DFT results

* one argon atom introduced into the amorphous WSi<sub>2</sub> structure, in one cell, at the highest saddle of the easiest endless path, with nearby atoms W 2.53, Si 2.72, Si 2.76, W 2.78 Å away, without zero-point energy: RPBE on rescaled r2SCAN geometries (remark: not checked against measurements; for H in metallic glasses such barriers are mostly above the measured ones; a learned potential made the glass) activation energy of permeation (per atom, from Ar gas) 8.33 eV